Simulation summary

Q: What does rev-vdW-DF2 give for triclinic AgC<sub>2</sub>CuN<sub>2</sub>O<sub>2</sub> (P-1)?
A: The volume is 14.6 Å3/atom.

Task: estimate the r²SCAN result for Co3RuNi4Si4 (P-1).
Answer: theoretical density 7.946 g/cm^3, average distance from each atom to its closest neighbor 2.283 Å, length of lattice vector a 6.282 Å, unit cell dimension b 6.284 Å and c lattice constant 7.871 Å

Task: estimate the GGA-PBEsol result for monoclinic Ba<sub>2</sub>SrTe<sub>4</sub>Y (P2/m).
Answer: volume 35.9 Å3/atom

Task: estimate the evGW@r²SCAN result for rhombohedral GaInSSe (R3m) (-0.8% (0001) biaxial strain).
Answer: calculated band gap 2.09 eV

Task: estimate the r²SCAN+rVV10 result for C18H19F2FeN6O3S2 (Cc) (remark: doubtful: the run may have ended in a false, metastable or unconverged electronic or spin state).
Answer: Hill shear modulus 6.08 GPa, Young's modulus (Voigt–Reuss–Hill average) 16.28 GPa and largest local magnetic moment (spin contribution) 3.820 μB

Q: What does mBEEF give for Y2AgCd (P4/mmm) (+2.4% biaxial strain in the (001) plane)?
A: The volume is 25.8 Å3/atom.

Task: estimate the r²SCAN result for Al1 Ga1 In5 N7 (No. 160).
Answer: volume 11.6 Å3/atom

Q: What does MACE-MPA-0 (machine-learned potential) give for orthorhombic LuNO<sub>2</sub>Zr (Imma) (remark: without LO-TO splitting)?
A: The top zone-centre optical mode is 708 cm⁻¹.

Q: What does HISS give for CTe2 (Pa-3) (at 2 GPa) (remark: doubtful: it includes the strain energy of another functional's geometry)?
A: The enthalpy difference with respect to the P42/mnm structure is -16.69 meV atom⁻¹.

Task: estimate the GW (G0W0 from r²SCAN) result for orthorhombic pentafluorophenylsilver (Cmcm) (under +1.12% shear between [001] and [100]).
Answer: calculated band gap 5.00 eV

Q: What does r²SCAN give for hexagonal Mn<sub>3</sub>Sn?
A: The transverse elastic wave velocity in the polycrystal is 2.764 km s⁻¹ and the Debye temperature (elastic) is 354.9 K.

Q: What does HSE give for orthorhombic C<sub>4</sub>Cr<sub>3</sub>Nb (Fmm2)?
A: The E<sub>f</sub> is 0.38 eV atom⁻¹.

Task: estimate the SevenNet-l3i5+D3(BJ) (machine-learned potential) result for trigonal F<sub>6</sub>O<sub>2</sub>SiZn<sub>3</sub> (P-3m1).
Answer: E<sub>f</sub> -2.32 eV atom⁻¹

Task: estimate the HSE result for tetragonal Pd<sub>5</sub>TeY (P4/mmm).
Answer: calculated band gap 0.00 eV

Task: estimate the rev-vdW-DF2+SOC result for Cr3MnSe8 (R-3m) (-4.5% biaxial strain in the (0001) plane).
Answer: near-Fermi-level density of states (DOS, window half-width ≈ 0.4 eV) 0.629 states/eV per atom, largest local magnetic moment (spin contribution) 2.764 μB and largest orbital moment magnitude on any atom 0.034 μB

Task: estimate the SevenNet-0 (machine-learned potential) result for cubic FeGeNi<sub>2</sub> (Fm-3m) (remark: without LO-TO splitting).
Answer: top zone-centre optical mode 205 cm⁻¹